Calculated properties

compound & space group & system & functional & remark & dissociation barrier of adsorbed H$_2$ (r2SCAN) [eV] & r²SCAN co-adsorption energy of adjacent H$_2$ fragments [eV] & r2SCAN saddle-point energy for H$_2$ dissociation [eV] \\
\hline
Sc7As3 & I4/mcm & (110) surface & r2SCAN meta-GGA & on the Sc side of (110), next to Sc & 0.07 & -1.62 & -0.17 \\